Computed values

Formula, System, Theory, Remark, Result
gaseous GaH(NH2)2, name: diamidohydridogallium, ωB97M-V//ωB97X-D3(BJ), the ion is at best metastable, Ga 4p share of the extra electron's orbital in the relaxed anion 46 %; N 2p share of the extra electron's orbital in the relaxed anion 17 %; Ga 4s share of the extra electron's orbital in the relaxed anion 17 %; H 1s share of the extra electron's orbital in the relaxed anion 6 %; share of the extra electron's orbital in the relaxed anion that lies outside the free atoms' occupied shells 14 %; root-mean-square radius of the extra electron's orbital in the relaxed anion 2.4 Å
gaseous GaHMe2, name: hydridodimethylgallium, ωB97M-V//ωB97X-D3(BJ), the ion is at best metastable, Ga 4p share of the extra electron's orbital in the relaxed anion 64 %; Ga 4s share of the extra electron's orbital in the relaxed anion 13 %; H 1s share of the extra electron's orbital in the relaxed anion 8 %; C 2p share of the extra electron's orbital in the relaxed anion 5 %; share of the extra electron's orbital in the relaxed anion that lies outside the free atoms' occupied shells 9 %; root-mean-square radius of the extra electron's orbital in the relaxed anion 2.3 Å